At the DFT-PBEsol level, the niobium tungsten molybdenum carbide NbWMo<sub>2</sub>C<sub>2</sub> (space group P2<sub>1</sub>) shows an enthalpy of formation of -0.3 eV per atom.

According to DFT-PBEsol, Cu₂PrSn₂ (space group P4/nmm, tetragonal) has an enthalpy of formation of -0.4 eV per atom.